First-principles data

Calculations on an O atom (bonded to 2 In and 1 Zn; to 3 In and 1 Zn without the defect; 3.74 Å from the defect) at an O vacancy (charge 0; the missing O was bonded to 1 In, 1 Ga and 1 Zn; nearest metals In at 1.8 Å, Ga at 2.5 Å, Zn at 2.6 Å, Zn at 2.7 Å and In at 3.3 Å) in amorphous indium gallium zinc oxide with an atomic ratio of In:Ga:Zn = 3:2:1 with LAK on r2SCAN geometries (remark: such values missed their lab check; a learned potential made the glass; it may ionize in a larger cell) yield an electric quadrupole coupling constant C_Q of the O-17 nucleus of 2.68 MHz. Calculations on one impact of a neutral 25 eV Ne atom on initially bare Si(100), with buckled dimers (p(2×2)), after adding 13.5 F per nm² (incident along the normal, aimed at a point 0.1 Å from the highest Si atom, on a line that passes 1.30 Å from F 0.8 Å above the top and 1.50 Å from F 0.6 Å above the top, slab at 0 K, depths below the host's highest atom, negative above it) with r2SCAN molecular dynamics (remark: one trajectory, not a mean) yield a projectile's kinetic energy 0.8 fs into the simulation of 25.00 eV, a projectile's kinetic energy 5 fs into the simulation of 24.80 eV, a projectile's kinetic energy 9.3 fs into the simulation of 22.64 eV, a projectile's kinetic energy 14.1 fs into the simulation of 12.96 eV, a projectile's kinetic energy 17.6 fs into the simulation of 2.91 eV and a projectile's kinetic energy 24.9 fs into the simulation of 4.17 eV. With r2SCAN+rVV10 with HSE06 band edges, we obtain for Mo-site vanadium in 2H-MoSe2 (optimal growth conditions for doping, V at -2.57 eV and Mo at -2.25 eV on a chemical-potential scale where the pure elements are 0) (remark: not converged with the cell's size; not checked against measurements) a ΔEf(q = 0) with the Fermi energy at the VBM of 0.35 eV. Calculations on an O atom (bonded to 2 Ga and 2 Zn; 2.96 Å from the defect) at interstitial H (charge +1; as a hydroxyl; nearest metals Zn at 2.3 Å, Zn at 2.4 Å, Zn at 2.5 Å, Ga at 2.8 Å and Zn at 2.8 Å) in amorphous indium gallium zinc oxide with an atomic ratio of In:Ga:Zn = 1:3:6 with LAK on r2SCAN geometries (remark: such values missed their lab check; a learned potential made the glass) yield an electric quadrupole coupling constant C_Q of the O-17 nucleus of -2.26 MHz. Calculations on a C atom (bonded to H and 2 C, and to Ir of the surface; C-C 1.45 to 1.50 Å, C-surface Ir 2.18 Å) of intact adsorbed Ir(acac)3 on clean (111) surface of iridium (adsorbed at a surface density of 0.63 × 10¹⁴ per cm²) with r2SCAN on r2SCAN+rVV10 geometries yield a Bader atomic charge q(C) in the electronic ground state of -0.11 e, a Bader atomic charge q(C) in the core-hole final state, hole charge counted of -1.09 e and a Bader electrons gained by the adsorbate upon core-hole creation (overestimates the charge transfer) of 0.83. Calculations on CH3CH2OH(ads) → CH3CHOH(ads) + H(ads) on Rh(111) with 1.3 nm⁻² of preadsorbed hexafluoroacetylacetonate (1.57 nm² cell, hfac: hexafluoroacetylacetonate) with optB88-vdW//rev-vdW-DF2 (remark: the same calculation in rev-vdW-DF2 missed its lab check on clean surfaces' barriers; any barrier to entering the layer is left out) yield a TS energy vs. gas-phase reactant of -0.40 eV. With HSE06 at r2SCAN's lattice, we obtain for N on P's site next to O on P's site in zinc-blende GaP (space group F-43m) (charge +1, Cs symmetry, local vibrational mode: the 2nd highest of 6) a harmonic frequency calculated in the 64-atom host supercell with one k-point of 473 cm⁻¹. With r2SCAN on HSE06 geometries, we obtain for C on O's site next to Ta on Hf's site in monoclinic HfO2 (space group P21/c) (charge 0, spin 1/2, on the O site with 4 Hf at a mean 2.20 Å, about C1 symmetry, nucleus: Hf with 6 O at 2.03 to 2.29 Å and 1 C at 2.25 Å, 2.25 Å from the atom with the most spin) (remark: this charge is never the stable one) a net spin within the atom's Voronoi cell of 0.022 electrons. With r2SCAN meta-GGA, we obtain for a Zn atom (neighbours O at 1.95, 1.99, 2.11 and 2.26 Å; nearest metal Ga at 3.04 Å; 3.37 Å from the defect) at an O vacancy (charge +2; the missing O was bonded to 2 Ga and 2 Zn; nearest metals Ga at 1.8 Å, Ga at 2.0 Å, Zn at 2.1 Å, Zn at 2.6 Å and Zn at 3.4 Å) in amorphous ternary oxide containing gallium and zinc in a mole ratio of 1 to 1 (remark: not checked against measurements; a learned potential made the glass; without the cell's charged background, about 0.2 eV higher per unit of positive charge; with the core hole its sign may differ) an initial-state chemical shift of the Zn 1s binding energy from its mean in the defect-free film of 0.82 eV and an initial-state Zn 1s core-level binding energy shift relative to the same atom in the defect-free structure of 0.51 eV. With RPBE, we obtain for H diffusion along the coincidence interface of Rh(111) with O-terminated α-quartz SiO2(0001) (matched at 13:4 surface cells, rotated by 13.9°, SiO2 strained by -1.5% and -1.5%) (remark: the same calculation in r2SCAN missed its lab check; an idealized interface; some host atoms leave their sites in the lowest form; a lower state lies just beyond the searched zone) an E(H_i) − E(most stable H state there) of 0.00 eV. With rev-vdW-DF2, we obtain for an ordered monolayer of the silanetriol C11H26O4Si (O-H* + R-Si(OH)3 → O-Si(OH)2R* + H2O, R = 11-hydroxyundecyl) on (0001) face of 4H-SiC fully covered with OH, one on each surface Si atom (remark: not checked against measurements; on the hexagonally stacked one of this polytype's two terraces; the silanes aren't cross-linked; a small difference, which magnifies errors) a ΔE_rxn per additional molecule for a coverage change from 3.49 to 4.07 nm⁻² (exothermic if negative) of -1.5 eV and a ΔE_rxn per additional molecule for a coverage change from 4.07 to 4.88 nm⁻² (exothermic if negative) of 2.2 eV. Calculations on the reaction Al(iPr-amd)(CH3)2* → Al(CH3)2* + iPr-amd* on Al/Cu-terminated θ-CuAl2(101) (iPr-amd: N,N'-diisopropylacetamidinate) with harmonic transition-state theory on r2SCAN+rVV10//rev-vdW-DF2 (remark: the same calculation in rev-vdW-DF2 missed its lab check on barriers) yield a base-10 logarithm of the forward reaction rate constant in s⁻¹ at 200 °C of 11.1, a base-10 logarithm of the forward reaction rate constant in s⁻¹ at 300 °C of 11.4, a base-10 logarithm of the forward reaction rate constant in s⁻¹ at 400 °C of 11.6, a log10(k_rev/s⁻¹) at 300 °C, per site at unit coverages of 7.6 and a reactive sticking coefficient at 300 °C (log10) of -0.1.